Simulation summary

wurtzite gallium mononitride, manganese at the gallium position (MnGa), charge -1, spin 5/2, about C3v symmetry, nucleus: Ga with 4 N at 1.95 Å, 5.18 Å from the atom with the most spin
functional: DD-PBE0 on HSE06 geometries
quadrupole coupling eQVzz/h of ⁶⁹Ga: -1.46 MHz
net spin on the atom (in its Voronoi cell): 0.002 electrons

β-gallia [C2/m], zinc at the gallium position (ZnGa), charge +1, spin 1, on the Ga site with 4 O at a mean 1.84 Å, about Cs symmetry, nucleus: Ga with 6 O at 1.93 to 2.09 Å, 3.36 Å from the atom with the most spin, mean of 2 alike
functional: PBEsol on HSE06 geometries
quadrupole coupling eQVzz/h of ⁶⁹Ga: -14.5 MHz
net spin on the atom (in its Voronoi cell): -0.002 electrons